Simulation summary

r2SCAN+rVV10 gives the band of the Si-O stretch of OH bonded to Si (mixed with the motion of the slab's own bonds; the lower in wavenumber of 2 such; one mode per cell) at the reacting site after the step O-H* + Hf(MeCp)2Me(OMe) → O-Hf(MeCp)2(OMe)* + CH4 on α-cristobalite SiO2(101) with 4.9 single silanols per nm² (1.6 nm² cell) (remark: the product may have lower forms) a mean bond length ⟨r⟩ of the stretching bonds of 1.621 angstrom, a Cartesian IFC between the bonded atoms in the bond direction of 27.1 eV/Å² and a proportion of the band due to the named motion of 70 %.